First-principles data

We ran PBEsol on rescaled r2SCAN geometries on cleavage fracture along a (111) sheet of He_i defects in Ir (Fm-3m) (3.91 He per nm² or 1 per 4 primitive cells of the plane, neutral cell, cut between atomic planes 2.22 Å apart) (remark: not checked against measurements) and found that its segregation energy per He atom from the bulk to the relaxed fracture surface (negative for an embrittler) is -6.42 eV, its relative change in relaxed cleavage energy compared with the pristine crystal is -76.0 % and its relaxed work of separation W<sub>sep</sub> (both surfaces combined) is 1.277 J m⁻².